Simulation summary

At the r²SCAN ΔSCF level, a Ga atom (neighbours O at 1.81, 1.84 and 1.87 Å; H at 1.60 Å; nearest metal Ga at 3.04 Å; 1.6 Å from the defect) at an O vacancy holding two H (charge +2; as one H on metal and a hydroxyl; the missing O was bonded to 3 Ga; nearest metals Ga at 1.8 Å, Ga at 1.9 Å, Ga at 2.3 Å, Ga at 3.0 Å and Ga at 3.7 Å) in Ga₂O₃ in the amorphous state (remark: not checked against measurements; a learned potential made the glass; without the cell's charged background, about 0.2 eV higher per unit of positive charge) shows a ΔBE(Ga 2p) relative to the Ga mean in the defect-free film of 0.46 eV.

At the r²SCAN ΔSCF level, a Ga atom (neighbours O at 1.84, 1.85 and 1.86 Å; H at 1.56 Å; nearest metal Ga at 3.13 Å; 1.56 Å from the defect) at an O vacancy holding two H (charge 0; as two H on metals; the missing O was bonded to 1 In and 2 Ga; nearest metals Ga at 2.0 Å, In at 2.1 Å, Ga at 2.5 Å, In at 3.0 Å and Ga at 3.4 Å) in amorphous In-Ga-Zn oxide (In:Ga:Zn = 2:3:1) (remark: not checked against measurements; a learned potential made the glass) shows a ΔBE(Ga 2p) relative to the Ga mean in the defect-free film of -0.37 eV.

According to r²SCAN ΔSCF, a Ga atom (with a share of the trapped electrons; neighbours O at 1.89, 1.91 and 2.04 Å; nearest metal In at 2.59 Å; 2.1 Å from the defect) at an O vacancy (charge 0; the missing O was bonded to 3 In and 1 Ga; nearest metals In at 1.7 Å, Ga at 2.1 Å, In at 2.3 Å, In at 2.4 Å and Ga at 3.0 Å) in non-crystalline In-Ga oxide of metal composition In:Ga = 1:2 (remark: not checked against measurements; a learned potential made the glass) has a ΔBE(Ga 2p) relative to the Ga mean in the defect-free film of -0.20 eV.

At the LAK ΔSCF on r²SCAN geometries level, a Ga atom (neighbours O at 1.91, 1.92, 2.11 and 2.17 Å; H at 1.54 Å; nearest metal Ga at 2.83 Å; 1.54 Å from the defect) at an O vacancy with one H 2.6 Å away (charge -1; as H on metal; the missing O was bonded to 3 Ga; the metals nearest to the vacant site are Ga at 1.4 Å, Ga at 1.6 Å, Ga at 2.2 Å, Ga at 3.4 Å and Zn at 3.4 Å) in amorphous Ga-Zn oxide (Ga:Zn = 2:1) (remark: not checked against measurements; a learned potential made the glass; metals trap two of the electrons; without the cell's charged background, about 0.2 eV higher per unit of positive charge) shows a ΔBE(Ga 2p) relative to the Ga mean in the defect-free film of 0.08 eV.

According to HSE06 ΔSCF on r²SCAN geometries, a Ga atom (neighbours O at 1.87, 1.91 and 1.93 Å; H at 1.55 Å; nearest metal In at 3.04 Å; 1.55 Å from the defect) at an O vacancy holding one H (charge -1; as H on metal; the missing O was bonded to 2 In and 1 Ga; nearest metals In at 1.6 Å, In at 2.1 Å, Ga at 2.4 Å, Zn at 3.6 Å and In at 3.9 Å) in amorphous mixed oxide of indium, gallium and zinc in the atomic proportions 10:1:1 (remark: not checked against measurements; a learned potential made the glass; it may ionize in a larger cell; metals trap two of the electrons, and in HSE06 such forms are almost never as stable as charge +1; without the cell's charged background, about 0.2 eV higher per unit of positive charge) has a ΔBE(Ga 2p) relative to the Ga mean in the defect-free film of 0.27 eV.

At the r²SCAN ΔSCF level, a Ga atom (neighbours O at 1.85, 1.89, 1.97 and 2.18 Å; H at 1.67 Å; nearest metal In at 3.05 Å; 1.67 Å from the defect) at an O vacancy holding one H (charge +1; as H on metal; the missing O was bonded to 1 In, 1 Ga and 1 Zn; nearest metals Ga at 1.7 Å, In at 2.0 Å, Zn at 3.2 Å, Ga at 3.2 Å and In at 3.7 Å) in amorphous In-Ga-Zn oxide (In:Ga:Zn = 3:2:1) (remark: not checked against measurements; a learned potential made the glass; includes a lasting rearrangement of the glass; without the cell's charged background, about 0.2 eV higher per unit of positive charge) shows a ΔBE(Ga 2p) relative to the Ga mean in the defect-free film of 0.33 eV.

According to HSE06 ΔSCF on r²SCAN geometries, a Ga atom (neighbours O at 1.80, 1.80 and 1.81 Å; H at 1.67 Å; nearest metal Ga at 3.05 Å; 1.67 Å from the defect) at an O vacancy holding two H (charge 0; as two H on metals; the missing O was bonded to 2 Ga and 1 Zn; nearest metals Ga at 1.8 Å, Ga at 1.9 Å, Zn at 2.5 Å, Ga at 2.6 Å and Zn at 3.2 Å) in amorphous mixed oxide of indium, gallium and zinc in the atomic proportions 1:3:6 (remark: not checked against measurements; a learned potential made the glass) has a ΔBE(Ga 2p) relative to the Ga mean in the defect-free film of 0.14 eV.

According to r²SCAN ΔSCF, a Ga atom (neighbours O at 1.85, 1.87, 1.92 and 1.97 Å; H at 1.75 Å; nearest metal Zn at 2.86 Å; 1.75 Å from the defect) at interstitial H (charge -1; as H on metal; nearest metals Ga at 1.8 Å, Zn at 1.8 Å, Zn at 2.8 Å, In at 2.9 Å and Ga at 3.1 Å) in amorphous mixed oxide of indium, gallium and zinc in the atomic proportions 1:3:2 (remark: not checked against measurements; a learned potential made the glass; usually not the lowest form at this charge; without the cell's charged background, about 0.2 eV higher per unit of positive charge) has a ΔBE(Ga 2p) relative to the Ga mean in the defect-free film of -0.46 eV.

According to PBEsol ΔSCF on HSE06 geometries, a Ga atom (bonded to 3 N at 1.88 Å and 1 H at 1.95 Å; bonded to the added H; 4.3 Å into the GaN from the interface at the Ga face (0001) of GaN) at interstitial H (charge +1; 2.4 Å into the GaN from the interface at the Ga face (0001) of GaN) in a stack of pseudomorphic Al₀.₂₅Ga₀.₇₅N layer on a GaN(0001) substrate (remark: atoms' shifts narrowly missed their lab check; one small model of the interface; the alloy is an ordered stand-in) has a Ga 2p core-level shift relative to the mean binding energy inside defect-free GaN of 1.07 eV, a Ga 2p initial-state shift with respect to the average binding energy in the interior of the GaN without the defect of 1.21 eV and a core-hole relaxation part of the Ga 2p chemical shift with respect to the mean line inside the defect-free GaN of -0.14 eV.

At the r²SCAN ΔSCF level, a Ga atom (with a share of the trapped electrons; neighbours O at 1.84, 1.86 and 1.87 Å; nearest metal In at 2.58 Å; 1.82 Å from the defect) at an O vacancy holding one H (charge -1; as H on metal; the missing O was bonded to 1 In and 2 Ga; nearest metals Ga at 1.8 Å, In at 2.1 Å, Ga at 2.1 Å, Ga at 3.4 Å and Ga at 3.6 Å) in non-crystalline In-Ga oxide of metal composition In:Ga = 1:5 (remark: not checked against measurements; a learned potential made the glass; metals trap two of the electrons, and in HSE06 such forms are almost never as stable as charge +1; without the cell's charged background, about 0.2 eV higher per unit of positive charge) shows a ΔBE(Ga 2p) relative to the Ga mean in the defect-free film of -1.19 eV.

At the PBEsol ΔSCF on HSE06 geometries level, a Ga atom (bonded to 3 N at 1.86 to 1.91 Å; 1.3 Å from the defect's centre; 1.0 Å into the GaN from the interface at the Ga face (0001) of GaN) at a Ga dangling bond (backed by three N) with added Cl (charge +2; 0.1 Å into the amorphous SiO2 from the interface at the Ga face (0001) of GaN) in a stack of SiO₂ on polar-face GaN (remark: atoms' shifts narrowly missed their lab check; one small model of the interface; the passivant doesn't stay bonded at the defect; the defect has rebonded away from its first site) shows a Ga 2p core-level shift relative to the mean binding energy inside defect-free GaN of 1.57 eV, a Ga 2p initial-state shift with respect to the average binding energy in the interior of the GaN without the defect of 1.57 eV and a core-hole relaxation part of the Ga 2p chemical shift with respect to the mean line inside the defect-free GaN of 0.00 eV.

According to r²SCAN ΔSCF on HSE06 geometries, a Ga atom (bonded to 3 N at 1.91 to 2.00 Å and 1 O at 1.94 Å; bonded to the added O; 1.2 Å into the Al0.25Ga0.75N from the interface at the N face (000-1) of Al0.25Ga0.75N) at an N dangling bond (backed by two Al and one Ga) with O in place of the N (charge 0; 1.0 Å into the Al0.25Ga0.75N from the interface at the N face (000-1) of Al0.25Ga0.75N) in a stack of SiO₂ on polar-face Al₀.₂₅Ga₀.₇₅N (remark: atoms' shifts narrowly missed their lab check; one small model of the interface) has a Ga 2p core-level shift relative to the mean binding energy inside defect-free Al₀.₂₅Ga₀.₇₅N of 0.84 eV.

According to HSE06 ΔSCF on r²SCAN geometries, a Ga atom (with a share of the trapped electrons; neighbours O at 1.87, 1.88 and 1.94 Å; nearest metal Zn at 2.44 Å; 1.55 Å from the defect) at an O vacancy (charge 0; the missing O was bonded to 1 Ga and 3 Zn; nearest metals Ga at 1.5 Å, Zn at 1.6 Å, Zn at 2.7 Å, Zn at 2.8 Å and Zn at 3.1 Å) in non-crystalline Ga-Zn oxide of metal composition Ga:Zn = 1:5 (remark: not checked against measurements; a learned potential made the glass) has a ΔBE(Ga 2p) relative to the Ga mean in the defect-free film of -0.90 eV.

According to r²SCAN ΔSCF, a Ga atom (with a share of the trapped electrons; neighbours O at 1.86, 1.87 and 2.00 Å; nearest metal In at 2.68 Å; 2.76 Å from the defect) at interstitial H (charge -1; as a hydroxyl; nearest metals Zn at 2.6 Å, In at 2.8 Å, Ga at 2.8 Å, In at 2.8 Å and Zn at 2.9 Å) in amorphous mixed oxide of indium, gallium and zinc in the atomic proportions 3:1:2 (remark: not checked against measurements; a learned potential made the glass; it may ionize in a larger cell; metals trap two of the electrons, and in HSE06 such forms are almost never as stable as charge +1; without the cell's charged background, about 0.2 eV higher per unit of positive charge) has a ΔBE(Ga 2p) relative to the Ga mean in the defect-free film of -0.87 eV.

According to HSE06 ΔSCF on r²SCAN geometries, a scandium-for-gallium substitution (Sc_Ga) in wurtzite gallium(III) nitride [P6₃mc, no. 186] (charge 0, atom: Ga with 4 N at 1.94 to 1.97 Å, 5.1 Å from the defect) (remark: such values missed their lab check, which had only other elements) has a Ga 2p XPS chemical shift relative to the defect-free host of 0.06 eV.

At the r²SCAN ΔSCF level, a Ga atom (neighbours O at 1.83, 1.84, 1.85, 1.99 and 2.08 Å; nearest metal Ga at 2.86 Å) in amorphous mixed oxide of indium, gallium and zinc in the atomic proportions 1:2:1 (pristine, quenched model 6) (remark: not checked against measurements; a learned potential made the glass) shows a ΔBE(Ga 2p) relative to the Ga mean in the defect-free film of -0.33 eV.

At the r²SCAN ΔSCF level, a Ga atom (with a share of the trapped electrons; neighbours O at 1.91, 1.93 and 1.94 Å; nearest metal Ga at 2.52 Å; 1.52 Å from the defect) at an O vacancy (charge 0; the missing O was bonded to 2 Ga and 1 Zn; nearest metals Ga at 1.5 Å, Ga at 1.6 Å, Zn at 2.7 Å, Ga at 3.0 Å and Ga at 3.5 Å) in amorphous In-Ga-Zn oxide (In:Ga:Zn = 1:4:1) (remark: not checked against measurements; a learned potential made the glass) shows a ΔBE(Ga 2p) relative to the Ga mean in the defect-free film of -0.05 eV.

At the r²SCAN ΔSCF level, the nearest metal to an H on metal at an O vacancy holding one H (charge -1; with two electrons trapped on metals) in amorphous mixed oxide of indium, gallium and zinc in the atomic proportions 3:1:1 (remark: not checked against measurements; a learned potential made the glass; without the cell's charged background, about 0.2 eV higher per unit of positive charge; most sites may ionize in a larger cell; some sites include a lasting rearrangement of the glass; most sites are probably less stable than at charge +1) shows an avg. ΔBE(Ga 2p) (5 Ga sites, vs. mean Ga BE of the defect-free film) of -0.23 eV, a ΔEB(Ga 2p) relative to the Ga average in the defect-free film (minimum of 5 Ga sites) of -0.61 eV, a highest gallium 2p binding-energy shift among the 5 sites occupied by gallium, with that element's mean in the defect-free film taken as zero of 0.10 eV, an avg. ΔBE(In 3d) (11 In sites, vs. mean In BE of the defect-free film) of -0.02 eV, a ΔEB(In 3d) relative to the In average in the defect-free film (minimum of 11 In sites) of -0.28 eV and a highest indium 3d binding-energy shift among the 11 sites occupied by indium, with that element's mean in the defect-free film taken as zero of 0.30 eV.

At the r²SCAN ΔSCF level, a Ga atom (neighbours O at 1.83, 1.86, 1.88, 1.98 and 2.28 Å; nearest metal Ga at 2.88 Å; 2.76 Å from the defect) at interstitial H (charge +1; as a hydroxyl; nearest metals Ga at 2.4 Å, In at 2.6 Å, Ga at 2.7 Å, In at 2.7 Å and Ga at 2.8 Å) in non-crystalline In-Ga oxide of metal composition In:Ga = 2:1 (remark: not checked against measurements; a learned potential made the glass; without the cell's charged background, about 0.2 eV higher per unit of positive charge) shows a ΔBE(Ga 2p) relative to the Ga mean in the defect-free film of 0.32 eV.

At the r²SCAN ΔSCF on HSE06 geometries level, a Ga atom (bonded to 4 As at 2.46 Å; 2.1 Å into the GaAs from the interface) in a stack of pseudomorphic AlAs on GaAs(001) (remark: atoms' shifts narrowly missed their lab check; one small model of the interface) shows a ΔEB(Ga 2p) referenced to the average line position inside the GaAs of 0.06 eV.

At the PBEsol ΔSCF on HSE06 geometries level, a Ga atom (bonded to 3 N at 1.96 to 2.09 Å and 1 Ga at 2.65 Å; 1.8 Å from the defect's centre; 6.2 Å into the GaN from the interface at the Ga face (0001) of GaN) at an N vacancy (charge -1; 6.0 Å into the GaN from the interface at the N face (000-1) of GaN) in a stack of Si3N4 on the polar faces of GaN (remark: atoms' shifts narrowly missed their lab check; one small model of the interface) shows a Ga 2p core-level shift (CLS) referenced to the same atom in the defect-free cell of -0.77 eV, an initial-state contribution to the Ga 2p core-level shift relative to the same atom without the defect of -0.29 eV and a ΔEB^final(Ga 2p), screening term only, vs. the same atom without the defect of -0.48 eV.

According to LAK ΔSCF on r²SCAN geometries, a Ga atom (neighbours O at 1.89, 1.90, 1.97 and 1.99 Å; H at 1.70 Å; nearest metal Zn at 2.76 Å; 1.7 Å from the defect) at an O vacancy with one H 2.4 Å away (charge -1; as H on metal; the missing O was bonded to 3 Ga; the metals nearest to the vacant site are Ga at 1.5 Å, Ga at 1.7 Å, Ga at 2.1 Å, Ga at 3.1 Å and Zn at 3.4 Å) in amorphous Ga-Zn oxide (Ga:Zn = 5:1) (remark: not checked against measurements; a learned potential made the glass; metals trap two of the electrons; without the cell's charged background, about 0.2 eV higher per unit of positive charge) has a ΔBE(Ga 2p) relative to the Ga mean in the defect-free film of -0.22 eV.

According to HSE06 ΔSCF on r²SCAN geometries, a missing gallium atom adjacent to a tellurium-for-phosphorus substitution (v_Ga–Te_P) in zinc-blende gallium(III) phosphide [F4̄3m, no. 216] (charge -2, atom: Ga with 3 P at 2.35 to 2.36 Å and 1 Te at 2.61 Å, 2.6 Å from the defect) (remark: such values missed their lab check, which had only other elements; one k-point can split like atoms by about 0.3 eV) has a Ga 2p XPS chemical shift relative to the defect-free host of -0.45 eV.

At the HSE06 ΔSCF level, a Ga atom (bonded to 1 O at 1.84 Å and 3 N at 1.94 Å; bonded to the added O; 1.1 Å into the Al0.25Ga0.75N from the interface at the Ga face (0001) of Al0.25Ga0.75N) at a Ga dangling bond (backed by three N) with added OH (charge 0; 0.3 Å into the amorphous Al2O3 from the interface at the Ga face (0001) of Al0.25Ga0.75N) in a stack of Al₂O₃-on-Al₀.₂₅Ga₀.₇₅N heterostructure with (0001) substrate orientation (remark: atoms' shifts narrowly missed their lab check; one small model of the interface; the glass has partly ordered) shows a Ga 2p core-level shift relative to the mean binding energy inside defect-free Al₀.₂₅Ga₀.₇₅N of 0.23 eV.